AgAuNi4Sn4 in Pm, -2.4% uniaxial strain along [010]; LDA; maximum distance from Ni to its first-shell neighbors 2.862 Å; average lateral strain 0.908 %
orthorhombic MnCoPtNi5 in Pmmm, (001) in-plane biaxial strain of -1.5%; PBE; maximum distance from Ni to its first-shell neighbors 2.640 Å; out-of-plane strain ε_⊥ for the (001) orientation 1.158 %
monoclinic Ni4Al2BiSb in Pm, +0.5% uniaxial deformation along [001]; LDA; maximum distance from Ni to its first-shell neighbors 3.051 Å; average lateral strain -0.174 %
orthorhombic nickel monosilicide in Pmmn, (001) in-plane biaxial strain of +1.2%; PBE; maximum distance from Ni to its first-shell neighbors 2.697 Å; out-of-plane strain ε_⊥ for the (001) orientation -0.614 %
orthorhombic FeNiB2 in Pmn2_1, +0.75% uniaxial deformation along [100]; PBE; maximum distance from Ni to its first-shell neighbors 2.201 Å; average lateral strain -0.283 %
orthorhombic CoNi7Al8 in Pmmm, (001) in-plane biaxial strain of -0.5%; PBE; maximum distance from Ni to its first-shell neighbors 2.507 Å; out-of-plane strain ε_⊥ for the (001) orientation 0.694 %
Fe3Co3Pd2Ni4 in Cm, +2.4% uniaxial strain along [100]; PBEsol; maximum distance from Ni to its first-shell neighbors 2.625 Å; average lateral strain -0.723 %
monoclinic FeCo2NiB2 in Cm, +2% equibiaxial strain in (001), other strain components zero; PBE (remark: doubtful); maximum distance from Ni to its first-shell neighbors 2.735 Å